First-principles data

We ran r2SCAN on the (10-10) surface of Mg2TiO3 (P63/mmc) and found that its electron work function is 2.77 eV.

When Br on the Si face of 3C-SiC(111) at −2.4% strain is calculated with PBEsol, the reaction energy for surface grafting is 0.423 eV per site.

We ran r2SCAN+rVV10 on the (311) surface plane of HgPo (Fm-3m) and found that its electron work function is 4.70 eV.

We ran HSE06+D3 on PbKOF (P4/nmm) and found that its formation energy from the elements is -1.88 eV per atom.

When As2Se (Cmcm) is calculated with r2SCAN+D4, the calculated energy band gap is 0.00 eV.

We ran r2SCAN, against HSE06's band edges on H in an interstitial position in Al$_5$As$_4$P (Cmc2$_1$) and found that its depth of the donor charge transition level from the CBM is 1.55 eV, its interstitial hydrogen acceptor energy E$_A$ − E$_V$ is 0.89 eV and its depth of the deepest CTL from the closest band edge is 0.89 eV.

When Si(111) terminated with 2/3 H and 1/3 SH under −2% strain is calculated with VASP (HSE06), the electron affinity (EA) is 4.08 eV.

We ran VASP (PBEsol) on sodium-doped SnO with a dopant concentration of 10^20.1 cm⁻³, annealed at 275 °C after growth at 400 °C, an anion share of 1 and a hydrogen partial pressure of 10^−2.5 bar (remark: hydrogen from H2 or its compound with the anion, whichever gives it the lower chemical potential; in holes, at the solubility limit) and found that its log10 of the doping limit in cm⁻³ is 19.36.

We ran r2SCAN on ZrNi2Si2 (I4/mmm) and found that its magnetization M is 0.00 Bohr magnetons per atom.

We ran r2SCAN on NiMoSi (Pnma) and found that its magnetization M is 0.00 Bohr magnetons per atom.

When Si: silicon with 1 F and 1 Sn added, and 3 Si removed, in charge state −1, structure 44154a is calculated with r2SCAN, the net change in energy since the start is -1.75 eV.

We ran HSE06 on K$_2$CaC$_2$N$_4$ (P-4) and found that its calculated min. direct gap is 4.06 eV, its density is 1.67 g/cc and its energy above the convex hull of competing phases is 139 meV/atom.

When InLuS$_2$ (R-3m) is calculated with r2SCAN+rVV10, the density is 6.09 g/cc, the energy above the convex hull of competing phases is 51 meV/atom and the atomization energy per atom is 4.93 eV per atom.

When 3R-CuLaO$_2$ is calculated with Slack's formula on r2SCAN+rVV10's elastic constants, the Slack-model lattice thermal conductivity κ$_L$ at room temperature is 1.8 W/(m K).

We ran DD-RSH-CAM on Hg$_5$Bi$_2$Si$_4$F$_{36}$ (P-3) and found that its calculated band gap energy E$_g$ from DD-RSH-CAM is 7.88 eV.

We ran RPBE on the (001) surface plane of InPt$_2$Sb (Pmmn) and found that its C adsorption energy (RPBE) is 3.82 eV, its ΔE$_{ads}$(CH$_3$) at the RPBE level is 0.81 eV and its E$_{ads}$(C) − E$_{ads}$(CH$_3$) (RPBE) is 3.00 eV.